Calculations on HgCN2 (P21/c) (-2.4% uniaxial strain along [001]) with rVV10 yield a frequency of the lowest Γ-point optical mode (negative values denote imaginary frequencies) of 29.81 cm^-1.

With DFT (PBEsol), we obtain for aluminium monoxycarbide (R-3m) (under 12 GPa pressure) a frequency of the lowest Γ-point optical mode (negative values denote imaginary frequencies) of 148.8 cm^-1, an isotropic average of the lattice thermal conductivity tensor at 300 K of 27.61 W/mK, a κL perpendicular to c at 300 K of 29.31 W/mK and a direction-averaged lattice contribution to the thermal conductivity at 300 K with every element isotopically pure of 27.64 W/mK.